Calculated properties

AgCu2AsSO3 (space group Cm) by DFT (r2SCAN) => volume per atom 14 Å3/atom